Simulation summary

PET-OMat-S (machine-learned potential) gives the (112̄0) face of Pt-Ag-Cu compound PtAgCu₂ (R3̄m) (film thickness 6.8 Å) a γ_surf of 1.4 J/m².